First-principles data

isolated Se⁰–Sr⁰ atom pair, state: lowest found, energy reference: free atoms
functional: scalar-relativistic r²SCAN
remark: not checked against measurements
potential energy of interaction with the atoms 0.3 Å apart: 8259.3 eV
potential energy of interaction with the atoms 0.35 Å apart: 5585.7 eV
potential energy of interaction with the atoms 0.4 Å apart: 3870.6 eV
potential energy of interaction with the atoms 0.45 Å apart: 2771.1 eV
potential energy of interaction with the atoms 0.5 Å apart: 2057.1 eV
potential energy of interaction with the atoms 0.6 Å apart: 1126.0 eV

MgAg2In (Fm-3m, No. 225)
functional: DFT (r2SCAN)
remark: not checked against measurements; the lattice has imaginary phonons at 295 K in one or more functionals
ballistic conductance per unit area across the (001) plane: 0.617 ×10¹⁵ S/m²
ballistic conductance per unit area across the (110) plane: 0.608 ×10¹⁵ S/m²
ballistic conductance per unit area across the (111) plane: 0.633 ×10¹⁵ S/m²
ballistic conductance per area, mean over all planes: 0.618 ×10¹⁵ S/m²